DFT results

r2SCAN molecular dynamics run on clean Al(111) surface after addition of 3.6 Br/nm², recoil ejection of AlBr from the surface, AlBr kicked as a unit along the outward surface normal, shared ligands included, bound by 9 Al-Al and 1 Br-Al bonds, Al 2.66 Å below the topmost atom, 0.83 nm² supercell, T = 0 K, one 3.212 eV recoil trajectory finished: rise of the AlBr (at 23.01 fs) = 0.54 Å, rise of the AlBr (at 44.76 fs) = 1.03 Å, rise of the AlBr (at 70.07 fs) = 1.54 Å, rise of the AlBr (at 97.34 fs) = 2.03 Å, rise of the AlBr (at 132.4 fs) = 2.52 Å, rise of the AlBr (at 183.05 fs) = 3.01 Å